Calculated properties

(101) surface of α-cristobalite SiO2 with 4.9 Q³ silanols/nm², band of the O-H stretch of hydrogen-bonded OH bonded to Hf and Si (one mode per cell) at the reacting site before the step O-HfI3* + H2S → O-HfI2(SH)* + HI (earlier: HfI4 binds at O-H and loses I as HI), 1.6 nm² cell / DFT-PBEsol (remark: not checked against measurements) / IR band intensity per simulation cell (electric field along the surface normal): 8.8 km/mol